DFT results

Q: What does PBEsol give for BaPbSO6 (space group #149) (remark: without LO-TO splitting)?
A: The maximum zone-center phonon frequency (no LO-TO splitting) is 695 cm⁻¹.

Task: estimate the HSE06 result for Sr2Ga3Ge (space group Pmm2).
Answer: DOS near EF (about ±0.2 eV) 0.233 states/eV per atom